C6H8Br4Hg2N2 [P-1], lattice fixed to that of C6H8Cl4Hg2N2
functional: r²SCAN+D4
hole mass (harmonic mean over directions): 1.202 m_e

WMo2CrC4 [Pmm2], Pmm2 order with 22% unlike pairs
functional: r2SCAN meta-GGA
volume: 9.9 Å³ per atom

La3RhTe2 [I4/mmm]
functional: HSE06 hybrid DFT
density of states within about 0.2 eV of the Fermi level: 0.544 states/eV per atom
shear modulus (Hill average): 27.15 GPa
Young's modulus (Hill average): 69.75 GPa
elastic constant C11: 78.15 GPa
elastic constant C12: 52.39 GPa
elastic constant C13: 26.19 GPa

EuSrTi2O6 [I-42m], +1.5% (001) biaxial strain
functional: DFT (PBEsol)
lattice constant a: 5.538 Å
lattice constant c: 7.763 Å
density: 6.016 g/cm³
mean distance to the nearest neighbour: 2.081 Å
shortest distance from Eu to its first shell of neighbours: 2.533 Å
longest distance from Eu to its first shell of neighbours: 2.991 Å